First-principles data

Within DD-r2SCAN, Ti on Zn's site in ZnTe (space group F-43m) (in its lowest form at each charge) (remark: not checked against measurements) is found to have an Ω_rel at q = 0 of 11.5 Å3, a formation energy sensitivity to equibiaxial tensile strain in the (001) plane for the defect with charge 0, ∂E_form/∂ε of -33 meV/% and a formation energy change per unit tensile strain under [110] uniaxial stress, defect charge 0 of -17 meV/%.
A complex of a Sc-on-Si substitution and the C vacancy (ScSi–VC) in 4H-SiC (4H polytype, charge -2, spin 1/2, on the hexagonal site of C and the quasi-cubic site of Si, about Cs symmetry, nucleus: C with 4 Si at 1.88 to 1.95 Å, 3.4 Å from the atom with the most spin, mean of 2 alike) was studied in DFT-HSE06, where its ¹³C Fermi contact term a equals 58.1 MHz, its dipolar ¹³C hyperfine coupling constant T (A∥ = a_iso + 2T) equals 5.91 MHz, its atomic spin population (Voronoi partitioning) equals 0.071 electrons, its spin-up minus spin-down s occupation in the atom's PAW sphere equals 0.009 electrons and its site-projected net spin of p character (PAW sphere) equals 0.032 electrons.
Within r2SCAN with a full core hole, the O atom (of those within 4 Å) whose 1s level changes most at an O vacancy (charge +2) in amorphous-phase InGaZnO4 (remark: such values missed their lab check; a learned potential made the glass; some sites include a lasting rearrangement of the glass) is found to have a center of gravity of the O K-edge absorption between 528 and 548 eV, averaged over the 5 sites with 2 In and 1 Ga nearest neighbors (1 eV broadening, calibrated against the experimental ZnO peak) of 538.29 eV and a centre of gravity of the oxygen K-edge absorption spectrum over 528–548 eV, with 1 eV broadening and calibration to the measured peak of ZnO, averaged across the 3 sites with 3 In as bonded neighbours of 538.23 eV.
The open step along [11-2] on the (111) surface of Ni (space group Fm-3m) (unreconstructed monolayer-high step modeled by a (354) vicinal slab with 9.8 Å terraces, at the Ni site having 11 neighbors within a radius of 2.94 Å) was studied in DFT-PBEsol, where its outward displacement from the bulk position normal to the vicinal surface equals 0.03 Å, its mean signed deviation of bond lengths from their bulk values equals -0.2 %, its mean energy of the filled d states (EF set to zero) equals -2.01 eV and its local magnetic moment equals 0.64 μB.
the reaction Hf(N(CH3)2)3(Cp)* → Hf(N(CH3)2)2(Cp)* + N(CH3)2* on Si-terminated HfSi(210) (axes b < c < a) was studied in harmonic transition-state theory on optB88-vdW//rev-vdW-DF2 (remark: the same calculation in rev-vdW-DF2 missed its lab check on barriers; DFT didn't follow the whole path), where its log₁₀ of the forward rate constant kf (s⁻¹) at 200 °C equals 7.8, its log₁₀ of the forward rate constant kf (s⁻¹) at 300 °C equals 8.5, its log₁₀ of the forward rate constant kf (s⁻¹) at 400 °C equals 9.0, its log10(k_rev/s⁻¹) at 300 °C, per site at unit coverages equals -3.8 and its base-10 logarithm of the reactive sticking coefficient at 300 °C equals 0.0.
interstitial hydrogen in amorphous tin zinc oxide (Sn:Zn = 2:1) (avg. over sites) was studied in DFT-HSE06 (remark: a learned potential made the glass; not checked against measurements; some of its traps are shallow in r2SCAN, and may ionise in a larger cell), where its energy difference at charge -1 (hydroxyl next to two trapped electrons minus hydride) equals -1.02 eV.
the reaction chd* → cyclo[CH2CHCHCHCHCH]* + H* on Mo(110) precovered with 1.7 C6H6 per nm² (1.75 nm² cell, chd: 1,3-cyclohexadiene) was studied in r2SCAN+rVV10//rev-vdW-DF2 (remark: the same calculation in rev-vdW-DF2 missed its lab check on clean surfaces' barriers; any barrier to entering the layer is left out), where its apparent activation energy relative to the gas-phase reactant equals -2.53 eV.
A Ga atom (neighbours O at 1.83, 1.83 and 1.84 Å; H at 1.57 Å; nearest metal Ga at 2.96 Å; 1.57 Å from the defect) at interstitial H (charge -1; as H on metal; nearest metals Ga at 1.6 Å, Zn at 1.8 Å, Ga at 2.9 Å, Ga at 3.2 Å and In at 3.4 Å) in amorphous phase of In-Ga-Zn-O with 3:2:1 cation stoichiometry was studied in r2SCAN ΔSCF (remark: not checked against measurements; a learned potential made the glass; usually not the lowest form at this charge; without the cell's charged background, about 0.2 eV higher per unit of positive charge), where its ΔBE(Ga 2p) relative to the Ga mean in the defect-free film equals -0.16 eV.